{"compound": "CsRbK2Ca4As4", "space_group": "I4mm", "method": "r2SCAN", "mean electron mass [m_e]": 0.26}
{"compound": "AuPTe", "space_group": "Cm, no. 8", "system": "uniaxial [010] strain of -2.4%", "method": "r2SCAN", "remark": "doubtful: it relaxed to a cell whose proportions differ from the given one's by over 8%", "density of states within about 0.2 eV of the Fermi level [states/eV per atom]": 0.231, "mean Fermi velocity [10⁵ m/s]": 6.388, "energy relative to the unstrained cell [meV/atom]": 5.032, "uniaxial stress, positive in tension [GPa]": -2.714}
{"compound": "TaAs", "space_group": "I41md", "method": "r2SCAN", "volume [Å³/atom]": 17.4}
{"compound": "AlYO2S", "space_group": "P4mm, no. 99", "method": "r2SCAN", "mean electron mass [m_e]": 0.49}
{"compound": "Zr4Sr3BaO12", "space_group": "P-42m, no. 111", "system": "biaxially strained by +1% in the (001) plane", "method": "PBEsol", "calculated smallest direct gap [eV]": 3.603}
{"compound": "InKP2S7", "space_group": "C2, no. 5", "method": "r2SCAN", "shortest distance from K to its first shell of neighbours [Å]": 3.379, "longest distance from K to its first shell of neighbours [Å]": 3.553}
{"compound": "ThZrTiO6", "space_group": "Cm", "system": "+1.6% uniaxial strain along [100], other dimensions held", "method": "PBEsol", "hole mass (harmonic mean over directions) [m_e]": 1.470, "energy relative to the unstrained cell [meV/atom]": 2.618, "uniaxial stress, positive in tension [GPa]": 3.830}
{"compound": "Sc2SbSe", "space_group": "Pmmn, no. 59", "method": "HSE06", "density of states within about 0.2 eV of the Fermi level [states/eV per atom]": 0.370}
{"compound": "Ga5Pd", "space_group": "I4/mcm, no. 140", "system": "+4.5% shear deformation between [110] and [001]", "method": "r2SCAN", "density of states within about 0.4 eV of the Fermi level [states/eV per atom]": 0.241, "energy relative to the unstrained cell [meV/atom]": 3.773, "shear stress [GPa]": 1.508}
{"compound": "BiPbAg4", "space_group": "F-43m, no. 216", "method": "HSE06", "lowest optical phonon at the zone centre (negative if imaginary) [cm⁻¹]": 33.31}
{"compound": "Al3Ga2PdZn3", "space_group": "P-62m, no. 189", "method": "HSE06", "volume [Å³/atom]": 16.2}
{"compound": "Ta2Ni5Pd5", "space_group": "Pmmm", "system": "-3% uniaxial strain along [010]", "method": "PET-OMat-S (machine-learned potential)", "energy relative to the unstrained cell [meV/atom]": 6.022, "uniaxial stress, positive in tension [GPa]": -4.535}